DFT results

a-Al0.5Zr0.35Ba0.15O1.6 by r²SCAN with HSE06's shift (remark: a learned potential made the glass) => calculated Tauc band gap 5.463 eV, optical constant n at 633 nm 1.887